Simulation summary

Within r²SCAN, an Al dopant on a Co site in monoclinic Fe6Co2PdNi3 (P2/m) (1 out of 4) is found to have a density of states within about 0.4 eV of the Fermi level of 0.706 states/eV per atom, a spin polarisation near the Fermi level of -58.33 %, a net spin moment of the cell of 42.46 μB and a largest spin moment on one atom of 2.886 μB.
Substitutional Ni in hcp Fe (1 out of 36) was studied in GGA-PBEsol (remark: doubtful: it relaxed to a cell whose proportions differ from the given one's by over 8%), where its density of states within about 0.4 eV of the Fermi level equals 1.240 states/eV per atom, its spin polarisation near the Fermi level equals 1.38 %, its net spin moment of the cell equals 1.309 μB and its largest spin moment on one atom equals 0.888 μB.
Within HSE, orthorhombic Mg5YPt (Cmcm) is found to have a density of states within about 0.4 eV of the Fermi level of 0.402 states/eV per atom.
Pb substituting for Ga in LaY3Ga4 (P4/mmm) (1 in 16) was studied in MS-PBEl, where its density of states within about 0.4 eV of the Fermi level equals 0.519 states/eV per atom.